| Crystal | System | Functional | Remark | Result |
|---|---|---|---|---|
| clean (001) facet of m-HfO2 | etch step CH3Cl(g) → CH3 (on 1 O) + Cl (on 2 Hf) (CH3Cl breaking its C-Cl bond), 1.06 nm² slab cell | RPBE//r²SCAN+rVV10 | not checked against measurements; the surface is metastable, as it has a lower form | ΔE_ads before reaction (negative if bound) -0.07 eV; ΔE_rxn (separated reactants → product) -0.88 eV |
| Si(111) terminated with one F per outermost Si atom | etch step (*Si)SiF3 + HF(g) → *SiH + SiF4(g) (HF breaking the last Si-Si back bond; once the site has reacted with 2 F2), 1.15 nm² slab cell | r²SCAN+rVV10 | not checked against measurements; an adsorbed atom starts beneath the surface | ΔE_ads before reaction (negative if bound) -0.30 eV; reaction energy from the separated reactants to the separated products -1.91 eV; reaction energy to the adsorbed products, referenced to the separated reactants, excluding desorption -2.25 eV; ΔE_des of the gaseous product 0.35 eV |
| β-phase Si3N4 (0001) surface functionalized with fluorine at 6.0 atoms/nm² and NH at 6.0 groups/nm² | etch step (*N)2(*NH)SiF + HF(g) → (*N)2SiF2···*NH2 (HF adding across the Si-N back bond (to *NH)), A_cell = 1.50 nm² | HSE06-D3(BJ)//r²SCAN+rVV10 with a ωB97M-V cluster correction | not checked against measurements | ΔE_ads prior to reaction (< 0 when bound) -0.19 eV; ΔE (separated reactants → product) 0.28 eV |
| clean (001) facet of m-WO3 | etch step HCl(g) → Cl (on 1 W) + H (on 1 O) (HCl splitting its H-Cl bond, starting over W and O), 1.08 nm² slab cell | HSE06-D3(BJ)//r²SCAN+rVV10 | not checked against measurements | ΔE_ads before reaction (negative if bound) -0.57 eV; ΔE_rxn (separated reactants → product) -0.35 eV |
| otherwise H-terminated Si0.5Ge0.5(001)-(2×1), coherently strained to Si (−2.0% strain) | reaction Si2H6(g) → SiH3* + SiH3* (dissociative adsorption) at the two atoms of one dimer (bare Ge and bare Ge), in-plane supercell area 2.36 nm² | RPBE//r²SCAN+rVV10 | not checked against measurements; one random arrangement of the alloy | adsorption energy of the reactant before it reacts (negative values mean binding) 0.33 eV; reaction energy ΔE, separated reactants → product -1.18 eV |
| otherwise H-terminated 4H-SiC(000-1) with bilayer steps | reaction B(CH3)3(g) → B(CH3)2* + CH3* (dissociative adsorption) at two neighbouring atoms of a step's edge (bare Si and bare Si), in-plane supercell area 2.62 nm² | RPBE//r²SCAN+rVV10 | not checked against measurements; a structure isn't fully relaxed; its electronic state is in doubt | adsorption energy of the reactant before it reacts (negative values mean binding) -0.05 eV; reaction energy ΔE, separated reactants → product -1.25 eV |
| α-cristobalite SiO2(101) with 4.9 Q3 silanols (single Si-OH) per nm² | reaction O-Hf(C5H5)(NMe2)2* + NH3 → O-Hf(C5H5)(NH2)(NMe2)* + HNMe2 (co-reactant's ligand exchange; following O-H* + HfCp(NMe2)3 → O-Hf(C5H5)(NMe2)2* + HNMe2; the grafted Hf is bonded to one O of the surface), in-plane supercell area 1.63 nm² | ωB97M-V//r²SCAN+rVV10 | not checked against measurements | adsorption energy of the reactant before it reacts (negative values mean binding) -0.67 eV; ΔE_rxn from the separated reactants to the separated products, at the most favourable site found -0.05 eV |
| hydroxylated (0001) surface of α-Al2O3 with a bridging OH density of 15.3 nm⁻² | reaction O-H* + SiMe3(NMe2) → O-SiMe3* + HNMe2 (first ligand exchange), in-plane supercell area 1.37 nm² | HSE06-D3(BJ)//r²SCAN+rVV10 | not checked against measurements | adsorption energy of the reactant before it reacts (negative values mean binding) -0.91 eV; reaction energy from separated reactants to separated products -0.66 eV |
| α-AlF3(01-12) at the pentacoordinated surface site | ligand transfer F* + GeCl4 → Cl* + GeFCl3, which hands Cl to a top Al atom (originally bonded to 5 F), 1.92 nm² slab cell | ωB97M-V//r²SCAN+rVV10 | not checked against measurements | ΔE_ads before reaction (negative if bound) -0.71 eV; reaction energy to the adsorbed products, referenced to the separated reactants, excluding desorption -0.38 eV |
| H-covered InP(001)-2×2 | reaction Ga(CH3)3(g) + H* → Ga(CH3)2* + CH4(g) (exchange with a surface group; the molecule's C atom bonds to the surface group's H atom, and the rest of the molecule stays on the surface) at a surface P atom, one H adsorbed on each dimer, 1.39 nm² slab cell | ωB97M-V//r²SCAN+rVV10 | not checked against measurements | adsorption energy of the reactant before it reacts (negative values mean binding) -0.96 eV; reaction energy from separated reactants to separated products -0.99 eV; reaction energy to the adsorbed product state, referenced to the separated reactants, before desorption -1.20 eV; energy of desorption of the gaseous product 0.22 eV |
| hydroxylated anatase TiO2(001) with 4.7 terminal OH/nm² | reaction O-Ti(OiPr)3* + O3 → O-Ti(OiPr)2(OCMe2-OOOH)* (oxidant's insertion; following O-H* + Ti(OiPr)4 → O-Ti(OiPr)3* + iPrOH; the grafted Ti is bonded to one O and one OH of the surface), in-plane supercell area 1.28 nm² | HSE06-D3(BJ)//r²SCAN+rVV10 | not checked against measurements | adsorption energy of the reactant before it reacts (negative values mean binding) -0.02 eV; reaction energy ΔE, separated reactants → product -2.56 eV |
| ZnF2 (110) | ligand transfer F* + AlCl(CH3)2 → CH3* + AlFCl(CH3), which hands CH3 to a top Zn atom (originally bonded to 5 F), 1.65 nm² slab cell | HSE06-D3(BJ)//r²SCAN+rVV10 | not checked against measurements | ΔE_ads before reaction (negative if bound) -2.00 eV; reaction energy from the separated reactants to the separated products 0.31 eV; reaction energy to the adsorbed products, referenced to the separated reactants, excluding desorption -1.95 eV; ΔE_des of the gaseous product 2.26 eV; energy of reaction from isolated reactants to desorbed products, with the surface in its most stable structure found 0.05 eV |
| Ge(100)(2×1) with two F atoms per dimer (one on each Ge) | etch step (*Ge)2(*GeF)GeF + HF(g) → (*Ge)2GeF2 + *GeHF (HF breaking the Ge-Ge dimer bond), A_cell = 1.28 nm² | HSE06-D3(BJ)//r²SCAN+rVV10 | not checked against measurements | ΔE_ads prior to reaction (< 0 when bound) -0.36 eV; ΔE (separated reactants → product) -0.69 eV |
| clean Al0.5Ga0.5As(110) | reaction PH3(g) → PH2* + H* (dissociative adsorption; PH2 goes to the Ga atom and H to the As atom) at two bonded surface atoms (bare Ga and bare As), 1.36 nm² cell | HSE06-D3(BJ)//r²SCAN+rVV10 | not checked against measurements; one random arrangement of the alloy | adsorption energy of the reactant before it reacts (negative values mean binding) -0.96 eV; reaction energy ΔE, separated reactants → product -0.68 eV |
| hydroxylated wurtzite ZnO(0001) with 5.6 bridging OH/nm² | reaction O-GaEt2* + H2O → O-GaEt(OH)* + C2H6 (co-reactant's ligand exchange; following O-H* + GaEt3 → O-GaEt2* + C2H6; the grafted Ga is bonded to one O and one OH of the surface), in-plane supercell area 1.08 nm² | r²SCAN+rVV10 | not checked against measurements; the polar slab has an unscreened field | adsorption energy of the reactant before it reacts (negative values mean binding) -1.44 eV; reaction energy from separated reactants to separated products -1.05 eV; ΔE_rxn from the separated reactants to the separated products, at the most favourable site found -1.23 eV; reaction energy to the adsorbed product state, referenced to the separated reactants, before desorption -1.40 eV; energy of desorption of the gaseous product 0.35 eV |
| bixbyite-structure In2O3(111) fluorinated to 3.4 F per nm² | ligand transfer F* + Sn(acac)2 → acac* + SnF(acac), which hands acac to a top In atom (originally bonded to 3 O and 3 F), 1.78 nm² slab cell | HSE06-D3(BJ)//r²SCAN+rVV10 | not checked against measurements | ΔE_ads before reaction (negative if bound) -1.59 eV; reaction energy to the adsorbed products, referenced to the separated reactants, excluding desorption -2.12 eV; energy of reaction from isolated reactants to desorbed products, with the surface in its most stable structure found -0.65 eV |